Calculated properties

Formula; Space group; Case; Functional; Remark; Result
an O vacancy near the interface of amorphous SiO2 on amorphous InGaZnO4 (model 2); -; 0.5 Å into the amorphous InGaZnO4 from interface 1; r²SCAN; "one site in one model; shallow levels aren't counted; includes a wider rearrangement of the stack; a lower structure may be missing"; stable charge q between the valence and conduction band edges of a-InGaZnO4 2 e
a-HfO2 slab with 6.7 surface OH per nm²; -; "reaction O-H* + Hf(OtBu)4 → O-Hf(OtBu)3* + tBuOH (Hf(OtBu)4 = tetrakis(tert-butoxo)hafnium) at a full inhibitor layer of ethanol (bound by EtOH + OH* → C2H5O* + H2O; 5.9 per nm²), 1.19 nm² cell, gas at 10 Pa"; transition-state theory on optB88-vdW//r2SCAN+rVV10; "not checked against measurements; a lower path may exist; crowded by its periodic images; from a constrained structure, not a true saddle; one patch of a glass that a learned potential made; the final products' energy is unknown; with estimated vibrations"; "log10 of the net turnover frequency in s⁻¹ at 150 °C, neglecting competing reactions -60.4; log10 of the net turnover frequency in s⁻¹ at 250 °C, neglecting competing reactions -50.4; log10 of the net turnover frequency in s⁻¹ at 350 °C, neglecting competing reactions -43.6"
SiH4* decomposition to SiH3* and H* on the (0001) face of ruthenium carrying 1.9 acetylacetonate groups per square nanometer; -; 1.59 nm² cell, acac: acetylacetonate; r2SCAN+rVV10//rev-vdW-DF2; "the same calculation in rev-vdW-DF2 missed its lab check on clean surfaces' barriers; a bond is so stretched that an adsorbate may be little more than its pieces"; reverse activation barrier from the separately adsorbed products 0.41 eV
surface-hydroxylated m-ZrO2(-111) (4.5 OH_br/nm²); -; "B atom (in B2H6; bonded to 4 H, and to Zr of the surface) of reacted B2H6 (rearranged), coverage 0.75 per nm²"; r2SCAN ΔSCF on r2SCAN+rVV10 geometries; "not checked against measurements; other products may be lower"; "ΔE_B(B 1s) relative to B coordinated by 4 H and one B in B2H6 gas -3.43 eV; B 1s BE shift due to initial-state effects (ref. B bound to 4 H and B in B2H6 vapour) -1.45 eV; ΔBE_final-state(B 1s) vs. B bonded to 4 H and B in B2H6(g) -1.98 eV"
first transition state in the aqueous cleavage of the Si-O bond of Si(NHSiH3)(OSiH3)(OH)-OSiH3 (a cluster model of silicon oxynitride) by HF; -; "3 further explicit waters, etchant at 1 mol/L, associative path; at this point: Si-F forms"; B3LYP-D4/C-PCM; -; "silicon–oxygen separation along the bond to the leaving group 1.647 Å; magnitude of the imaginary wavenumber 157 cm⁻¹; r(Si–F, forming) 2.236 Å; entering group–reaction centre–leaving group angle 82 degrees"
gaseous ScH(OMe)2; -; name: hydridodimethoxoscandium; binary-encounter-Bethe (BEB) theory on Hartree-Fock orbitals with an ωB97M-V threshold; "not checked against measurements; Hartree-Fock's electronic state may differ from DFT's"; "total electron ionization (EI) cross-section maximum 12.5 Å²; position of the maximum in the electron ionisation cross-section 80 eV"
GaN; -; P-F pair (P_N–F_N), charge 0, atom: P with 4 Ga at 2.22 to 2.28 Å, part of the defect; HSE06 ΔSCF on r2SCAN geometries; such values missed their lab check, which had only other elements; P 2p XPS chemical shift vs. P on the Ga site (q = +2) -6.23 eV
α-cristobalite SiO2(101) slab terminated by 4.9 single Si–OH groups per nm² of surface; -; etch step (*O)3SiCl + H2O(g) → (*O)2SiCl(OH) + *OH (H2O breaking the Si-O back bond), 1.63 nm² cell; r2SCAN+rVV10; -; "HOMO level of the slab before the etch step (E_vac = 0) -8.23 eV; slab LUMO energy vs. vacuum before the reaction step -1.58 eV; change in outward dipole moment per cell from the initial surface to the transition state 0.15 e Å"
a-InGaZnO (In:Ga:Zn = 1:1:4) with one O atom replaced by N; -; mean over sites; HISS; "a learned potential made the glass; not checked against measurements, and a related check on crystals missed; the sites that gave a value needn't be typical"; "energy of reaction of ½N2 with the oxygen vacancy of charge 0 to give a filled site of charge -1 (Fermi level at the bottom of the conduction band, negative if energetically favourable) -0.26 eV; energy of reaction of ½N2 with the oxygen vacancy of charge +2 to give a filled site of charge -1 (Fermi level at the bottom of the conduction band, negative if energetically favourable) -1.31 eV"
amorphous InGaZnO4 of low density (5.24 g/cm³); -; "nearest metal to an H on metal at an O vacancy holding one H (charge -1; with two electrons trapped on metals)"; r2SCAN ΔSCF; "not checked against measurements; a learned potential made the glass; some sites may ionize in a larger cell; most sites are probably less stable than at charge +1"; 1-sigma scatter of the Zn 2p core-electron binding energy shift (ΔCEBE) across 8 sites where the atom concerned is zinc 0.36 eV
aqueous cleavage of the Si-O bond of Si(OSi(OH)3)2(OH)-OSi(OH)3 (a cluster model of SiO2) by HF2⁻; -; 3 further explicit waters, etchant at 1 mol/L, an alternative to the lowest path found, associative path; PBE0-D3(BJ)/SMD//B3LYP-D4; this method missed its lab check; Gibbs energy of activation at 25 °C taken as the largest increase from the reactants or any preceding minimum 61.8 kJ mol⁻¹
wurtzite AlN doped with 8.33% Dy on the cation sites; -; stress-free, one quasi-random Al44Dy4N48 cell; HSE; "this method missed its lab check; 4f levels left out"; calculated bandgap (counting any defect levels) 4.9 eV
Al(CH3)ClI/θ-CuAl2(001) (Al-terminated); -; -; RPBE//rev-vdW-DF2; the same calculation in rev-vdW-DF2 missed its lab check; "adsorption energy E_ads (negative = bound) -1.05 eV; reaction energy of formation from solid aluminum and the gases CH4, HCl, HI and H2 -2.37 eV"
ZnO; -; Ru at the Zn position, charge +3, spin 1/2, about Cs symmetry, nucleus: Zn with 4 O at 1.96 to 2.08 Å, 3.42 Å from the atom with the most spin; r2SCAN on HSE06 geometries; -; "eQV_zz/h (⁶⁷Zn) 14.6 MHz; ∫(ρ↑ − ρ↓) dV over the atom's Voronoi cell 0.008 electrons"
gas-phase reaction B(allyl)Cl2 → BCl2 + allyl; -; -; a collision-limit estimate on ωB97M-V//PBE0-D3(BJ); not checked against measurements; "common logarithm of an upper bound on the high-pressure-limit rate constant in s⁻¹ at 200 °C -23.2; common logarithm of an upper bound on the high-pressure-limit rate constant in s⁻¹ at 300 °C -15.9; common logarithm of an upper bound on the high-pressure-limit rate constant in s⁻¹ at 400 °C -10.8"
Si_2O≡Si dangling bond near the interface in Si(001)/SiO2/HfO2; -; 0.5 Å into the Si from interface 4, the lower (001) face of Si against SiO2, total charge 0, reaction: Si-H → bare Si + H in a nearby bond; r²SCAN; "one path at one site in one model; the bonds that change differ from those named; the same calculation in HSE06 missed its lab check"; "E_TS − E_IS 2.77 eV; E_TS − E_FS 0.98 eV; total-energy change from initial to final state 1.80 eV"
SiH4(ads) → SiH3(ads) + H(ads) on Rh(111) at a Cl precoverage of 4.0 nm⁻²; -; 1.01 nm² cell; RPBE//rev-vdW-DF2; "any barrier to entering the layer is left out; no saddle was found on the path; further bonds break past the saddle"; barrier along the proposed path, relative to the gas-phase reactant 0.24 eV
CH2CHCH2 adlayer on the Mo(111) surface; -; 1.2 nm² cell; r2SCAN+rVV10//rev-vdW-DF2; -; "mean formation energy per adsorbate at 0.8 per nm², against CH4(g) and H2(g) 1.73 eV; mean formation energy per adsorbate at 1.7 per nm², against CH4(g) and H2(g) 1.75 eV; mean formation energy per adsorbate at 2.5 per nm², against CH4(g) and H2(g) 1.75 eV; mean formation energy per adsorbate at 3.3 per nm², against CH4(g) and H2(g) 1.74 eV; mean formation energy per adsorbate at 4.2 per nm², against CH4(g) and H2(g) 1.84 eV; mean formation energy per adsorbate at 5.0 per nm², against CH4(g) and H2(g) 2.08 eV"
P21/c HfO2 with 18.8% of the cations replaced by Sm, charge-balanced by O vacancies at 4.69% site concentration; -; stress-free, one quasi-random Hf26Sm6O61 cell; HSE06 on r2SCAN+rVV10 geometries; "not checked against measurements; the polar phase is strongly distorted"; E − E_Pca2_1 -18.2 meV per formula unit
rutile TiO2 with 1 Mg for Ti and 1 O vacancy in 8 formula units; -; lowest arrangement found, (110) film at 0% biaxial strain, space group Cm, the ideal rutile cell's axes a ≤ b, single domain at 0 K and fixed strain; GGA-PBEsol; "the same calculation in r2SCAN+rVV10 missed its lab check; for one orientation of the dopants; the cell is polar, so this may be a frozen ferroelectric's response; undoped rutile TiO2 comes out much too soft"; "average total (electronic + ionic) dielectric constant 105; total (electronic + ionic) out-of-plane dielectric constant 75.3; static relative permittivity along the a axis 88.6; total (electronic + ionic) dielectric constant along b 88.6; static dielectric constant along c 137"
pristine tungsten (110) substrate; -; C atom (bonded to 2 O, and to 2 W of the surface) of intact adsorbed CO2, coverage 0.88 per nm²; r2SCAN on r2SCAN+rVV10 geometries; at best metastable, as a reacted form is lower; "C Bader charge (ground state) 0.80 e; net Bader charge of the core-ionized carbon atom, core-hole charge included -0.05 e; screening electrons gained by the adsorbate with the core hole (Bader count, which overstates charge transfer) 0.99"
atomic O on the Si-terminated tetragonal WSi2(112) surface; -; 1.2 O atoms/nm², most stable site; rev-vdW-DF2; -; "maximum displacement of the host atoms 0.37 Å; elastic energy of the host crystal 0.33 eV"
Li4RhH4; I4/m, no. 87; r2SCAN structure; HSE06 + Boltzmann transport with a constant mean free path; the same calculation in r2SCAN missed its lab check; "single-band carrier concentration at 295 K from the absolute value of the mean R_H 1.69 ×10²² cm⁻³; ratio of Hall mobility to mean free path (in nm) at 295 K 1.74 cm2/V·s"
pristine cobalt (0001) substrate; -; "surface Co atom (bonded to 9 Co, and to F of the adsorbate; level with the adsorbate-free surface's top heavy atom; one of 6 alike) beside reacted NF3 (split into N (on Co) and 3 × F (on Co)), coverage 1.19 per nm²"; r2SCAN ΔSCF on r2SCAN+rVV10 geometries; "its lab check passed, but had no case like this; other products may be lower; about the mean of a spin-split line"; "ΔE_B(Co 2p3/2) relative to the substrate line -0.04 eV; initial-state component of the Co 2p3/2 binding energy shift with respect to the substrate line -0.07 eV; final-state (screening) contribution to the Co 2p3/2 binding energy shift from the substrate line 0.03 eV"
N DB with three Ga back bonds near the Al2O3/(0001) Al0.25Ga0.75N interface; -; 1.0 Å into the Al0.25Ga0.75N from interface 2, the N face, (000-1), of Al0.25Ga0.75N against Al2O3, total charge 0, reaction: N• + H2 → N-H + H; HSE; "one path at one site in one model; not checked against measurements"; "initial-state energy, E_IS, with the lone neutral dangling bond and H2 in the gas phase as the energy zero 0.58 eV; final-state energy on the reaction path, measured from the unreacted neutral dangling bond and isolated H2 0.01 eV; ΔE_rxn (separated reactants → separated products) -0.29 eV"
Mo (single atom) / free-standing pristine 1L 1T-PtS2; -; -; rev-vdW-DF2 on r2SCAN+rVV10 geometries; not checked against measurements; ΔE‡ for passage through the sheet from the most stable site 2.10 eV
amorphous Si3N4 with 4.3×10¹⁴ cm⁻² NH2 and 4.3×10¹⁴ cm⁻² NH; -; "reaction [C11H19O2]* + Ru(EtCp)2 → EtCp* + [C11H19O2]Ru(EtCp) (Ru(EtCp)2 = bis(ethylcyclopentadienyl)ruthenium) at a full inhibitor layer of 2,2,6,6-tetramethyl-3,5-heptanedione (enol) (bound by Hthd + NH2* → C11H19O2* + NH3; 1.7 per nm²), less one molecule per cell,, 1.16 nm² cell"; ωB97M-V//r2SCAN+rVV10; "not checked against measurements; crowded by its periodic images; from a constrained structure, not a true saddle; its edge-sharing tetrahedra may be unusually reactive; one patch of a glass that a learned potential made; the reference layer relaxed to a lower form; the slab has a lower form"; barrier height measured from the adsorbed state 7.77 eV
first transition state in the aqueous cleavage of the Si-O bond of Si(OH)3-OAl(OH)3⁻ (a cluster model of a silicate of Al) by OH⁻; -; "3 further explicit waters, etchant at 1 mol/L, associative path; at this point: Si-O forms"; B3LYP-D4/C-PCM; continuum solvation is poor at so high a charge; "silicon–oxygen separation along the bond to the leaving group 1.603 Å; magnitude of the imaginary wavenumber 229 cm⁻¹; r(Si–O, forming) 2.318 Å; entering group–reaction centre–leaving group angle 85 degrees"
Ir_2/α-MoO3(010) (clean surface); -; lowest flat-lying form; r2SCAN+rVV10; -; "min. d(Ir–Ir), intracluster 2.52 Å; shortest adsorbate–O(surface) distance 1.96 Å; Bader net charge on the supported cluster (positive = electron-deficient) 1.09 e; μ_spin(cluster), Hirshfeld 1.5 Bohr magnetons; cluster adhesion energy referenced to the unrelaxed gas-phase cluster in its supported shape (positive means bound) 5.77 eV"
amorphous InGaZnO_x (In/Ga/Zn molar ratio 3/1/1); -; O atom (bonded to 2 In and 1 Ga at 1.83 to 2.13 Å), defect-free, quenched sample 1; r²SCAN; "such values missed their lab check; a learned potential made the glass"; "¹⁷O quadrupole coupling C_Q (eQV_zz/h) 5.17 MHz; asymmetry parameter η of the electric field gradient tensor 0.38"
dissociation of adsorbed SiBr3N(CH3)2 into SiBr2N(CH3)2* and Br* on Si-terminated TaSi2(10-12); -; -; harmonic transition-state theory on r2SCAN+rVV10//rev-vdW-DF2; the same calculation in rev-vdW-DF2 missed its lab check on barriers; "log10 k_f(200 °C) in s⁻¹ 6.3; log10 k_f(300 °C) in s⁻¹ 7.4; log10 k_f(400 °C) in s⁻¹ 8.1; log10(k_rev/s⁻¹) at 300 °C, per site at unit coverages -7.0; log10 of the reactive uptake coefficient per gas-surface collision at T = 300 °C -4.4"
gaseous HfI3; -; name: hafnium triiodide; ωB97M-V//ωB97X-D3(BJ); "not checked against measurements; spin-contaminated; probably a little low, as the bonds to iodine come out too short"; vertical electron affinity 1.36 eV